Calculations on CuBe2AlS4 (#82) (temperature: 300, grain: 20) with r2SCAN yield a lattice thermal conductivity κL in the c direction at 300 K from the phonon BTE with the r2SCAN functional of 15.63 W m⁻¹ K⁻¹.

With r2SCAN, we obtain for MgZn2InO4 (I-42m) a cell volume per atom of 13.1 Å³ per atom.

Calculations on NbTeS4 (#2) with vdW-DF3-opt2 yield a cell volume per atom of 23.2 Å³ per atom.

With r2SCAN, we obtain for Fe8Co3Au (#123) a decomposition energy ΔEd (compound minus competing phases) of 48 meV/atom, an atomisation energy per atom of 4.66 eV atom⁻¹ and a total DOS at the Fermi energy of 0.49 per eV per atom.

With isotropic Eliashberg theory in r2SCAN, we obtain for Pd4Cu2AgH3 (#107) an isotropic Eliashberg Tc (r2SCAN, SOC-corrected where applicable) of 4.9 K.

Calculations on Cs2PaUO6 (#225) with r2SCAN yield a bulk modulus of 142 GPa.

Calculations on Bi2Ti2O7 (Cc) with r2SCANh yield an ε∞ of 5.89, a lowest optical phonon frequency ω_opt(Γ) of 47 1/cm and a highest zone-centre vibrational frequency including the LO shift of 799 1/cm.

Calculations on Rb3Zn7TlSn6Sb10 (#161) with HSE06 yield a cell volume per atom of 31.0 Å³ per atom.

With r2SCAN, we obtain for a (211) slab of Fe5CoB2 (#31) a surface energy σ of 2.61 J/m^2.

Calculations on Na2LiTaNb2O6 (#156) with r2SCAN yield a formation energy per atom of -2.50 eV atom⁻¹.

Calculations on YCo2Si2 (#139) with r2SCAN yield a cell volume per atom of 14.4 Å³ per atom.

Calculations on 2H-niobium(IV) selenide with r2SCAN (remark: only rough, in a semimetal) yield a median-to-maximum ratio of the plasma frequencies along the three principal axes of 1.

Calculations on Sr3Cu2O5 (#71) with r2SCAN+U yield a formation energy per atom of -2.22 eV atom⁻¹.

When LiCl (Fm-3m) is measured, the density is 2.07 g/cm³ (theoretical density). When LiCl (NaCl structure, Fm-3m) is measured, the cohesive energy is 3.42 eV per atom. Calculations on LiCl (F-43m) with r2SCAN yield a ρ of 1.72 g/cm3, a decomposition energy ΔEd (compound minus competing phases) of 6 meV/atom and an atomisation energy per atom of 3.50 eV atom⁻¹.

Calculations on ScNbSe2 (P63/mmc) with r2SCAN yield a ρ of 6.55 g/cm3, an atomisation energy per atom of 5.07 eV atom⁻¹ and a total DOS at the Fermi energy of 0.469 per eV per atom.

With r2SCAN+U, we obtain for Cu4ZnTa2SbO12 (#1) a cell volume per atom of 10.9 Å³ per atom.

With HSE06, we obtain for Sc6Si10O29 (C2) a theoretical band-gap energy of 6.47 eV.

Calculations on KTaWSi4N8 (#25) (temperature: 300) with r2SCAN yield a lattice thermal conductivity κL in the c direction at 300 K from the phonon BTE with the r2SCAN functional of 71.97 W m⁻¹ K⁻¹.

Calculations on MgPtO2 (#12) with HSE06 yield a total magnetic moment per atom of 0.00 μ_B/atom.

With r2SCAN, we obtain for Ta2VMoC4 (#194) a cell volume per atom of 10.4 Å³ per atom.

With HSE06, we obtain for Be3Se2S (#36) a formation energy per atom of -1.01 eV atom⁻¹.

Calculations on MgZn2O3 (#71) (carriers: electrons) with full matrix elements in PBEsol, on HSE06's bands yield an electron mobility calculated with full electron–phonon matrix elements of 290 cm²/(V s).

Calculations on ZnGaON (#26) with HSE06 yield a theoretical band-gap energy of 1.79 eV.

Calculations on Zr6BeAl3C8 (#6) with r2SCAN+rVV10, from the optical spectrum yield an intraband plasma frequency of 3.86 eV.

Calculations on LuY2Ga3O9 (P63cm) with r2SCAN yield a formation energy per atom of -2.99 eV atom⁻¹.

Calculations on TlCuZrSe3 (#63) (temperature: 600, bands: hse06, carriers: electrons, doping: 19) with AMSET without the carriers' screening of phonons (r2SCAN's bands fitted to HSE06's, with spin-orbit coupling) yield an electron mobility at 600 K (AMSET) of 7 cm²/(V s), an AMSET electron mobility along the second-best axis at 600 K of 1 cm²/(V s), a polar optical phonon (POP) fraction of intrinsic electron scattering at 600 K of 98 %, an electron POP scattering rate at 600 K (undoped crystal) of 345.3 per ps, an electron mobility at n = 10¹⁹ cm⁻³ and 600 K (AMSET) of 7 cm²/(V s) and a σ (AMSET, ne = 10¹⁹ cm⁻³, T = 600 K) of 11 S/cm.

Calculations on K2LiCoH6 (#225) with r2SCAN+rVV10 yield a formation energy per atom of -0.31 eV atom⁻¹.

With r2SCAN, we obtain for LaCoSn (#129) a shear elastic modulus of 34 GPa and an elastic modulus of 85 GPa.

With r2SCAN+D4, we obtain for GeSe (Cmcm) a shear elastic modulus of 17 GPa and an elastic modulus of 43 GPa.

Calculations on LiIn4Se5 (#87) with r2SCAN yield a ρ of 6.04 g/cm3, an atomisation energy per atom of 3.11 eV atom⁻¹ and a total DOS at the Fermi energy of 0.283 per eV per atom.

Calculations on Y2AsBr2 (#166) with vdW-DF3-opt2 yield a theoretical band-gap energy of 0.00 eV.

With r2SCAN, we obtain for LiHf3N4 (I4/mmm) a reflectance difference between polarizations at 555 nm of 14 points.